Hf2S (10-10)/Hf2Te (100) by r²SCAN+rVV10 → work of separation 1.67 J/m², shortest distance across 2.42 Å, contact potential 0.32 eV
4H SiC (10-10)/Cu2CdGeS4 (110) by r²SCAN+rVV10 → work of separation 1.71 J/m², shortest distance across 1.84 Å, interface dipole 0.09 eV
CuAu (101)/AlF3 (11−20) interface by r²SCAN+rVV10 (remark: this method failed a lab check: a work of adhesion's change between two substrates) → work of separation 0.28 J/m², work of adhesion (at most twice the metal's surface energy) 0.28 J/m², contact angle 143 degrees
Sb (0001)/ZrSi2 (001) interface by r²SCAN+rVV10 → work of separation 0.74 J/m², work of adhesion (at most twice the metal's surface energy) 0.60 J/m², contact angle 0 degrees, spacing 2.35 Å